orthorhombic barium nitridoborate (Ba3B2N4) in P2_12_12_1 by r2SCAN -> shortest B–N bond length 1.34 angstrom, shortest Ba–N bond length 2.72 angstrom
tetragonal In2Ba4Te2Se5 in P4/mbm by r2SCAN+rVV10 -> shortest In–Se bond length 2.56 angstrom, shortest In–Te bond length 2.82 angstrom, shortest Ba–Se bond length 3.18 angstrom
monoclinic Ba2O5S in C2/m by r2SCAN -> shortest S–O bond length 1.47 angstrom, shortest Ba–O bond length 2.42 angstrom
Cs2MnS2 in Ibam by r2SCAN+rVV10 -> shortest Mn–S bond length 2.42 angstrom, shortest Cs–S bond length 3.47 angstrom
monoclinic Sc4Se5S in C2/m by r2SCAN -> shortest Sc–Se bond length 2.57 angstrom, shortest Sc–S bond length 2.74 angstrom
Na3Ca2TaO6 in Fddd by r2SCAN -> shortest Ta–O bond length 2.01 angstrom, shortest Ca–O bond length 2.31 angstrom, shortest Na–O bond length 2.36 angstrom
monoclinic Ca2(C2O4)Cl2·2H2O in C2/m by r2SCAN -> shortest H–O bond length 0.98 angstrom, shortest C–O bond length 1.26 angstrom, shortest H–Cl bond length 2.16 angstrom, shortest Ca–O bond length 2.43 angstrom
tetragonal Sc2Ba3O5F2 in I4/mmm by r2SCAN -> shortest Sc–O bond length 2.00 angstrom, shortest Sc–F bond length 2.43 angstrom, shortest Ba–O bond length 2.65 angstrom
cubic manganese (Mn) in Im-3m by r2SCAN -> shortest Mn–Mn distance 2.69 angstrom
quadruple perovskite Fe4Cu3SmO12 by r2SCAN+U -> shortest Cu–O bond length 1.86 angstrom, shortest Fe–O bond length 2.00 angstrom, shortest Sm–O bond length 2.60 angstrom
wurtz-stannite SnCdLi2S4 by r2SCAN -> shortest Sn–S bond length 2.40 angstrom, shortest Li–S bond length 2.42 angstrom, shortest Cd–S bond length 2.54 angstrom
monoclinic IrYO5 in C2/c by r2SCAN -> shortest Ir–O bond length 1.77 angstrom, shortest Y–O bond length 2.22 angstrom
trigonal Ba2BO3Br in P-3m1 by r2SCAN -> shortest B–O bond length 1.39 angstrom, shortest Ba–O bond length 2.58 angstrom, shortest Ba–Br bond length 3.34 angstrom
cubic BiNa3O3 in I-43m by r2SCAN -> shortest Bi–O bond length 2.06 angstrom, shortest Na–O bond length 2.32 angstrom
triclinic Al11O15N in P1 by r2SCAN -> shortest Al–O bond length 1.75 angstrom, shortest Al–N bond length 1.80 angstrom
monoclinic manganese(IV) selenite (Mn(SeO3)2) in P2_1/c by r2SCAN+U -> shortest Se–O bond length 1.71 angstrom, shortest Mn–O bond length 1.89 angstrom